{"formula": "HfSn2", "case": "thin film exposing the (0001) face, roughly 13 Å in thickness, outermost Sn sites occupied by Sb", "xc": "GGA-PBEsol", "near-Fermi-level density of states (DOS, window half-width ≈ 0.2 eV) [states/eV per atom]": 0.685}
{"formula": "WGeSi", "case": "(001) film, about 12 Å thick ({101} on the underlying tetragonal axes), with Pd for the outermost Ge", "xc": "DFT-LDA", "near-Fermi-level density of states (DOS, window half-width ≈ 0.2 eV) [states/eV per atom]": 0.693}
{"formula": "CsRb", "case": "(010) film, about 13 Å thick (on the ordered crystal's own axes), with Ba for the outermost Cs", "xc": "GGA-PBEsol", "near-Fermi-level density of states (DOS, window half-width ≈ 0.2 eV) [states/eV per atom]": 1.582}
{"formula": "TiGe2 (titanium digermanide)", "sg": "Immm", "case": "(0 1 0) facet, film thickness 8.8 Å", "xc": "GGA-PBE", "remark": "doubtful", "near-Fermi-level density of states (DOS, window half-width ≈ 0.2 eV) [states/eV per atom]": 0.465}
{"formula": "TiAl2", "case": "thin film exposing the (001) face, roughly 12 Å in thickness, outermost Al sites occupied by Si", "xc": "DFT-LDA", "near-Fermi-level density of states (DOS, window half-width ≈ 0.2 eV) [states/eV per atom]": 0.531}
{"formula": "VSe (vanadium(II) selenide)", "sg": "P63/mmc", "case": "(10-10) facet, film thickness 12.7 Å", "xc": "GGA-PBE", "near-Fermi-level density of states (DOS, window half-width ≈ 0.2 eV) [states/eV per atom]": 0.998, "spin polarization P close to the Fermi level [%]": 54.57, "largest on-site spin moment [μ_B]": 1.837}
{"formula": "PdNiGe2", "sg": "Pmn21", "case": "(100) surface, 7.0 Å film", "xc": "GGA-PBE", "near-Fermi-level density of states (DOS, window half-width ≈ 0.2 eV) [states/eV per atom]": 0.423}
{"formula": "TiMoC2", "sg": "R-3m", "case": "(11-20) facet, film thickness 7.6 Å", "xc": "r2SCAN meta-GGA", "near-Fermi-level density of states (DOS, window half-width ≈ 0.2 eV) [states/eV per atom]": 0.536}